crystal	space group	functional	conduction-band effective mass [m₀]
AlNbO4	Cmmm	SCAN+rVV10	0.91